Task: estimate the PBEsol ΔSCF on r²SCAN geometries result for nitrogen at the phosphorus position next to phosphorus on the indium site in zinc-blende indium monophosphide (charge 0, atom: In with 1 N at 2.12 Å and 3 P at 2.58 to 2.61 Å, 2.1 Å from the defect) (remark: such values missed their lab check, which had only other elements; one k-point can split like atoms by about 0.3 eV).
Answer: ΔBE(In 3d) vs. defect-free bulk -0.28 eV

Task: estimate the r²SCAN ΔSCF result for an In atom (neighbours O at 2.04, 2.15, 2.22 and 2.24 Å; H at 1.78 Å; nearest metal Ga at 3.07 Å; 1.78 Å from the defect) at an O vacancy holding one H (charge -1; as H on metal; the missing O was bonded to 2 In and 1 Ga; nearest metals In at 1.9 Å, Ga at 1.9 Å, In at 2.4 Å, Zn at 2.6 Å and Zn at 3.3 Å) in amorphous In-Ga-Zn oxide (In:Ga:Zn = 2:1:3) (remark: not checked against measurements; a learned potential made the glass; it may ionize in a larger cell; metals trap two of the electrons, and in HSE06 such forms are almost never as stable as charge +1; without the cell's charged background, about 0.2 eV higher per unit of positive charge).
Answer: ΔBE(In 3d) relative to the In mean in the defect-free film -0.37 eV

Q: What does HSE06 ΔSCF on r²SCAN geometries give for an In atom (neighbours O at 2.12, 2.14, 2.15 and 2.23 Å; H at 1.80 Å; nearest metal In at 3.24 Å; 1.8 Å from the defect) at an O vacancy holding two H (charge 0; as two H on metals; the missing O was bonded to 2 In and 2 Ga; nearest metals Ga at 2.2 Å, Ga at 2.2 Å, In at 2.3 Å, In at 2.8 Å and In at 3.4 Å) in amorphous In-Ga oxide (In:Ga = 1:1) (remark: not checked against measurements; a learned potential made the glass)?
A: The ΔBE(In 3d) relative to the In mean in the defect-free film is 0.16 eV.

Q: What does r²SCAN ΔSCF give for an In atom (with a share of the trapped electrons; neighbours O at 2.11, 2.16 and 2.39 Å; nearest metal In at 3.10 Å; 3.88 Å from the defect) at an O vacancy holding one H (charge -1; as H on metal; the missing O was bonded to 2 In and 2 Zn; nearest metals Zn at 1.9 Å, In at 2.1 Å, Zn at 2.4 Å, In at 2.5 Å and Zn at 2.9 Å) in indium zinc oxide (amorphous, 1 In per 2 Zn) (remark: not checked against measurements; a learned potential made the glass; it may ionize in a larger cell; metals trap two of the electrons, and in HSE06 such forms are almost never as stable as charge +1; includes a lasting rearrangement of the glass; without the cell's charged background, about 0.2 eV higher per unit of positive charge)?
A: The ΔBE(In 3d) relative to the In mean in the defect-free film is -0.61 eV.

Task: estimate the HSE06 ΔSCF on r²SCAN geometries result for an In atom (with a share of the trapped electrons; neighbours O at 2.15, 2.20, 2.25 and 2.29 Å; nearest metal In at 2.90 Å; 2.04 Å from the defect) at an O vacancy holding one H (charge -1; as H on metal; the missing O was bonded to 4 In; nearest metals In at 1.6 Å, In at 2.0 Å, In at 2.3 Å, In at 2.7 Å and In at 3.8 Å) in non-crystalline In–Ga–Zn oxide with [In]:[Ga]:[Zn] = 4:1:1 (remark: not checked against measurements; a learned potential made the glass; it may ionize in a larger cell; metals trap two of the electrons, and in HSE06 such forms are almost never as stable as charge +1; without the cell's charged background, about 0.2 eV higher per unit of positive charge).
Answer: ΔBE(In 3d) relative to the In mean in the defect-free film -0.25 eV

Q: What does HSE06 ΔSCF on r²SCAN geometries give for an In atom (with a share of the trapped electrons; neighbours O at 2.12, 2.13, 2.16 and 2.47 Å; nearest metal In at 3.07 Å; 1.64 Å from the defect) at an O vacancy (charge 0; the missing O was bonded to 3 In; nearest metals In at 1.6 Å, In at 2.0 Å, In at 2.1 Å, Zn at 3.6 Å and Zn at 3.6 Å) in indium zinc oxide (amorphous, 2 In per 1 Zn) (remark: not checked against measurements; a learned potential made the glass)?
A: The ΔBE(In 3d) relative to the In mean in the defect-free film is -0.25 eV.

Q: What does LAK ΔSCF on r²SCAN geometries give for an In atom (neighbours O at 2.06, 2.13, 2.19, 2.22 and 2.22 Å; nearest metal Ga at 3.04 Å; 1.96 Å from the defect) at an O vacancy (charge +2; the missing O was bonded to 2 In, 1 Ga and 1 Zn; nearest metals In at 2.0 Å, Ga at 2.1 Å, In at 2.6 Å, Zn at 2.8 Å and Zn at 3.2 Å) in amorphous In-Ga-Zn oxide (In:Ga:Zn = 3:1:2) (remark: not checked against measurements; a learned potential made the glass; includes a lasting rearrangement of the glass; without the cell's charged background, about 0.2 eV higher per unit of positive charge)?
A: The ΔBE(In 3d) relative to the In mean in the defect-free film is 0.39 eV.

Q: What does r²SCAN ΔSCF give for an In atom (neighbours O at 2.11, 2.14, 2.18, 2.20, 2.29 and 2.36 Å; nearest metal Ga at 2.96 Å) in non-crystalline In–Ga–Zn oxide with [In]:[Ga]:[Zn] = 3:2:1 (pristine structure from quench run 5) (remark: not checked against measurements; a learned potential made the glass)?
A: The ΔBE(In 3d) relative to the In mean in the defect-free film is 0.07 eV.

Task: estimate the HSE06 ΔSCF on r²SCAN geometries result for an In atom (with a share of the trapped electrons; neighbours O at 2.17, 2.17, 2.24, 2.27 and 2.33 Å; H at 2.38 Å; nearest metal In at 3.09 Å; 1.96 Å from the defect) at an O vacancy holding one H (charge -1; as H on metal; the missing O was bonded to 2 In and 2 Ga; nearest metals In at 1.6 Å, In at 2.0 Å, Ga at 2.2 Å, Ga at 3.0 Å and Ga at 3.3 Å) in indium gallium oxide (amorphous, 2 In per 1 Ga) (remark: not checked against measurements; a learned potential made the glass; it may ionize in a larger cell; metals trap two of the electrons, and in HSE06 such forms are almost never as stable as charge +1; includes a lasting rearrangement of the glass; without the cell's charged background, about 0.2 eV higher per unit of positive charge).
Answer: ΔBE(In 3d) relative to the In mean in the defect-free film -0.54 eV

Q: What does HSE06 ΔSCF on r²SCAN geometries give for an In atom (neighbours O at 2.10, 2.13, 2.14, 2.22 and 2.24 Å; H at 1.97 Å; nearest metal In at 3.15 Å; 1.97 Å from the defect) at an O vacancy holding one H (charge +1; as H on metal; the missing O was bonded to 3 In; nearest metals In at 2.2 Å, In at 2.5 Å, In at 2.6 Å, In at 2.8 Å and Ga at 3.0 Å) in indium gallium oxide (amorphous, 3 In per 1 Ga) (remark: not checked against measurements; a learned potential made the glass; without the cell's charged background, about 0.2 eV higher per unit of positive charge)?
A: The ΔBE(In 3d) relative to the In mean in the defect-free film is -0.16 eV.

Q: What does r²SCAN ΔSCF give for an In atom (with a share of the trapped electrons; neighbours O at 2.23, 2.24, 2.25, 2.25 and 2.46 Å; nearest metal Ga at 2.57 Å; 3.62 Å from the defect) at interstitial H (charge -1; as a hydroxyl; nearest metals Ga at 2.3 Å, Zn at 2.4 Å, Zn at 2.7 Å, In at 2.8 Å and Ga at 2.8 Å) in non-crystalline In–Ga–Zn oxide with [In]:[Ga]:[Zn] = 1:3:2 (remark: not checked against measurements; a learned potential made the glass; metals trap two of the electrons, and in HSE06 such forms are almost never as stable as charge +1; includes a lasting rearrangement of the glass; without the cell's charged background, about 0.2 eV higher per unit of positive charge)?
A: The ΔBE(In 3d) relative to the In mean in the defect-free film is 0.03 eV.

Task: estimate the r²SCAN ΔSCF on HSE06 geometries result for an In atom (bonded to 5 O at 2.06 to 2.34 Å; 5.3 Å from the defect's centre; 7.0 Å into the amorphous In3GaZn2O8 from the other interface) at an O vacancy with added N (charge +4; spin moment 1 μB; 6.9 Å into the amorphous In3GaZn2O8 from the interface) in a stack of amorphous Al2O3 on amorphous In3GaZn2O8 (remark: atoms' shifts narrowly missed their lab check; one small model of the interface; the mean of any spin-split line; includes a wider rearrangement of the stack; an unsure alignment; atoms move off their sites).
Answer: In 3d BE shift (reference: mean peak position inside the amorphous In3GaZn2O8, defect absent) 0.56 eV

Task: estimate the HSE06 ΔSCF on r²SCAN geometries result for an In atom (with a share of the trapped electrons; neighbours O at 2.18, 2.19 and 2.29 Å; H at 1.86 Å; nearest metal Ga at 2.76 Å; 1.4 Å from the defect) at an O vacancy with one H 2.5 Å away (charge -1; as H on metal; the missing O was bonded to 2 In and 1 Ga; the metals nearest to the vacant site are In at 1.4 Å, Ga at 1.6 Å, In at 2.2 Å, In at 3.2 Å and In at 3.5 Å) in amorphous In-Ga-Zn oxide (In:Ga:Zn = 10:1:1) (remark: not checked against measurements; a learned potential made the glass; metals trap two of the electrons, and in HSE06 such forms are almost never as stable as charge +1; without the cell's charged background, about 0.2 eV higher per unit of positive charge).
Answer: ΔBE(In 3d) relative to the In mean in the defect-free film 0.08 eV